First-principles data

RPBE run on Al self-diffusion along the Σ13 (510)[001] symmetric tilt grain boundary in fcc Al (remark: the same calculation in r2SCAN missed its lab check) finished: vacancy formation energy of Al = 0.23 eV, Al self-interstitial atom formation energy = 0.15 eV